Computed values

Calculations on wurtzite GaN with Zn on 12.5% of the cation sites and Mo on 4.17% of the cation sites (stress-free, one quasi-random Ga40Zn6Mo2N48 cell, uniform polarization reversal through the layered hexagonal structure) with HSE06 on r2SCAN+rVV10 geometries yield a calculated energy gap (at the transition state) of 1.71 eV. Calculations on the gas-phase reaction VCl3(OSiMe3) → VCl3 + OSiMe3 with a collision-limit estimate on ωB97M(2)//PBE0-D3(BJ) (remark: not checked against measurements) yield a log10 of an upper bound on the high-pressure rate constant in s⁻¹ at 200 °C of -26.5, a log10 of an upper bound on the high-pressure rate constant in s⁻¹ at 300 °C of -18.5 and a log10 of an upper bound on the high-pressure rate constant in s⁻¹ at 400 °C of -12.9. Calculations on a substitutional scandium impurity at the silicon site in β-silicon nitride with DD-RSH-CAM (remark: less sure for a partly filled d or f shell; a lower state may be missing; the carriers may be the host's own; a charge may not be stable; this method missed its lab check) yield an ε(+/0) − Ev of 0.34 eV, a donor ionization energy (+/0) of 6.54 eV, an ε(-/3-) − Ev of 6.49 eV and an Ec − ε(-/3-) of 0.39 eV. With r2SCAN meta-GGA, we obtain for an O atom (bonded to 1 Ga and 3 Zn; 3.41 Å from the defect) at an O vacancy holding one H (charge +1; as H on metal; the missing O was bonded to 2 In and 1 Ga; nearest metals Ga at 1.8 Å, In at 2.2 Å, In at 2.4 Å, Ga at 3.4 Å and Zn at 3.5 Å) in amorphous mixed oxide of indium, gallium and zinc in the atomic proportions 3:1:2 (remark: such values missed their lab check; a learned potential made the glass) a ¹⁷O quadrupolar coupling constant C_Q of 0.62 MHz and a quadrupolar asymmetry of 0.44. With r2SCAN+rVV10, we obtain for the Sr4Ti3O10 member of the Ruddlesden-Popper homologous series ((001) film at -0.5% biaxial strain, space group Cmce, the ideal Ruddlesden-Popper cell's axes a ≤ b) (remark: this method missed its lab check; r2SCAN+rVV10 missed a lab check of how strain shifts anatase's soft mode) a soft-mode frequency (E ∥ a) of 82 cm-1, an ω_soft (E ∥ b) of 82 cm-1, an ω_soft (E ∥ c) of 185 cm-1, a soft-mode fraction of the ionic dielectric constant along a of 0.11, a relative weight of the soft mode in the phonon part of the permittivity (E ∥ b) of 0.11 and a proportion of the ionic dielectric response along c arising from the soft phonon of 0.30. With scalar-relativistic PBE0, we obtain for an isolated system of one neutral krypton atom and one neutral iodine atom (lowest state found, referenced to the free atoms) (remark: not checked against measurements) an interaction energy at a separation of 3.5 Å of 0.000 eV. With rev-vdW-DF2, we obtain for the reaction MoF* → Mo* + F* on Mo(110) precovered with 10.7 F per nm² (periodic surface cell of 1.12 square nanometres) (remark: this method missed its lab check on clean surfaces' barriers; the layer has a lower arrangement that the search missed; the saddle has no imaginary mode on a rigid slab; the layer rearranges into a higher form than its reference, and a lower one may exist) a difference in gas-referenced transition-state energy between the covered and clean surfaces (covered − clean) of 0.57 eV. Calculations on the process e⁻ + IrH(PF3) → IrH + PF3⁻ (dissociative attachment, gas phase) with r2SCAN-D4//ωB97X-D3(BJ) (remark: not checked against measurements; includes a large, rough spin-orbit shift) yield a thermochemical onset at 0 K of 2.68 eV. With r2SCAN meta-GGA, we obtain for an NbOI2-type monolayer of NbOBr2 (at -2% strain along the halogen-bridged axis with the other axis held, in a form with no polar shift, on the polar form's lattice) (remark: not checked against measurements) a ΔE relative to the polar phase of 50.18 meV per 8-atom cell. Calculations on SiMe3Cl adsorbed on hydroxylated monoclinic ZrO2(-111), with 4.5 bridging OH per nm² (coverage 0.75 per nm², reacted: split into SiC3H9 (on O) and Cl (on Zr), 1 Si-Cl bond opened) with rev-vdW-DF2//r2SCAN+rVV10 (remark: not checked against measurements; other products may be lower) yield a ΔE_ads, reactive, from the gas phase (exothermic < 0) of -1.68 eV. In the lab, Sc3AlC (Pm-3m) shows a = 4.48 Å (perovskite). With r2SCAN meta-GGA, we obtain for antiperovskite Sc3AlC a cell length a of 4.502 Å. With r2SCAN+rVV10, we obtain for a C atom (in C4HF5, which has no bond to the surface; bonded to 2 F and C; one of 2 alike) of reacted hexafluorobutadiene (split into C4HF5 (with H from the slab, with no bond to the surface) and HF (with H from the slab, with no bond to the surface)) on TiN(111), with a full layer of O in the places of the next N, and H on one O in three (coverage 1.08 per nm²) (remark: an idealized termination; other products may be lower) a C-F bond length (min) of 1.31 Å, a longest C–F bond of 1.34 Å, a d(C–C) of 1.33 Å and a perpendicular height above the outermost heavy atom of the adsorbate-free substrate of 3.3 Å. With ωB97X-D3(BJ), we obtain for gaseous CoOBr2⁻ (quintet, anion of: dibromooxocobalt) a zero point energy (ZPE) of 0.107 eV. Calculations on the gas-phase dissociative ionization e⁻ + Ru(EtCp)Me(CO)2 → Ru(EtCp)Me(CO)⁺ + CO + 2 e⁻ with PBE0-D3(BJ)//ωB97X-D3(BJ) (remark: not checked against measurements) yield a thermochemical onset at 0 K of 9.25 eV. Calculations on one CO2 molecule in a-SiO2 with a low mass density with transition-state theory on rev-vdW-DF2 on r2SCAN+rVV10 geometries (remark: not checked against measurements; the glass is a bond-switching model; uncertain by an order of magnitude or more; a real film may be far more permeable; in some cells what the saddle joins is unconfirmed, or a lower path may be missing, or the top is approximate, as no saddle converged, or one of the path's saddles is unconfirmed, so the barrier may be too low) yield a log₁₀[P/(mol m⁻¹ s⁻¹ Pa⁻¹)] for the dilute gas at 200 °C, 5-cell median of -13.7, a log₁₀[P/(mol m⁻¹ s⁻¹ Pa⁻¹)] for the dilute gas at 400 °C, 5-cell median of -14.0 and a log₁₀[P/(mol m⁻¹ s⁻¹ Pa⁻¹)] for the dilute gas at 900 °C, 5-cell median of -14.2. With harmonic transition-state theory on RPBE//rev-vdW-DF2, we obtain for the reaction Si3H8* + Br* → SiH3SiH2SiH2* + HBr* on Si-terminated Mo5Si3(110) (remark: a bond is so stretched that an adsorbate may be little more than its pieces; only an estimate, as no saddle converged; a reactant or product has no intact minimum) a log10 of the reverse rate constant in s⁻¹ at 300 °C, per site at unit coverages of 13.1.